Simulation summary

Ti3Al5 (Cmmm) / r²SCAN / ρλ along the worst axis 15.9 ×10⁻¹⁶ Ω m² / charge-current spin polarization Pj -2 %
Co₃Pt (C2/m, monoclinic) / r²SCAN / ρλ along the worst axis 9.44 ×10⁻¹⁶ Ω m² / charge-current spin polarization Pj 38 %
Ba₃Cu₂Zn (P4/mmm, tetragonal) / r²SCAN / ρλ along the worst axis 17.1 ×10⁻¹⁶ Ω m²
Nb₉WO₂₅ (C2, monoclinic) / r²SCAN+U / ρλ along the worst axis 348 ×10⁻¹⁶ Ω m² / charge-current spin polarization Pj 28 %
HfTa₃Co₂ (Fmm2, orthorhombic) / r²SCAN / ρλ along the worst axis 17.9 ×10⁻¹⁶ Ω m²
Zr3Ni2PdAl3 (P-62m) / r²SCAN / ρλ along the worst axis 106 ×10⁻¹⁶ Ω m²
Hf₂RhIr (Pmmn, orthorhombic) / r²SCAN / ρλ along the worst axis 14.4 ×10⁻¹⁶ Ω m²
V₇Ge (I4/mmm, tetragonal) / r²SCAN / ρλ along the worst axis 21.9 ×10⁻¹⁶ Ω m²
PdPt₂Sn₄ (R3̄m, rhombohedral) / r²SCAN / ρλ along the worst axis 26.0 ×10⁻¹⁶ Ω m²
ScZr2Sn2 (P4/mbm) / r²SCAN / ρλ along the worst axis 50.7 ×10⁻¹⁶ Ω m²
CaAu7Ga2Sn2 (Cmmm) / r²SCAN / ρλ along the worst axis 19.0 ×10⁻¹⁶ Ω m²
ScCoAl₂ (Pnma, orthorhombic) / r²SCAN / ρλ along the worst axis 98.9 ×10⁻¹⁶ Ω m²